When TaVO5 [P2_1/c] is calculated with HSE, the calculated least direct gap is 3.80 eV.
When BaBeSiO4 [P6_3] is calculated with r²SCAN, the magnetic moment is 0.00 μB/atom.
We ran PET-OMat, on slabs that it relaxed and DFT didn't on AcPaO4 [R-3m] and found that its mean surface energy of the equilibrium shape, from slabs that a learned potential alone relaxed is 0.61 J/m², its share of the equilibrium shape on its main form of face, from slabs that a learned potential alone relaxed is 96 %, its flatness of the equilibrium shape, from slabs that a learned potential alone relaxed is 1, its elongation of the equilibrium shape, from slabs that a learned potential alone relaxed is 1.84 and its sphericity of the equilibrium shape, from slabs that a learned potential alone relaxed is 0.78.
When the (210) facet of LiO [Fm-3m] is calculated with GGA-PBE, the surface energy is 0.50 J/m2.
When the (112) facet of MgAu2 [I4/mmm] is calculated with r²SCAN, the work function is 4.20 eV.
When Na2PbF6 [Immm] is calculated with r2SCAN+rVV10, the energy above competing phases is 10 meV/atom.
We ran r²SCAN on the (102) facet of NdCuOSe [P4/nmm] (remark: 4f levels left out) and found that its ionization potential is 3.83 eV.
When stannite CuZn2GaSe4 [I-42m] is calculated with r2SCAN+rVV10, the volume is 22.0 Å³/atom.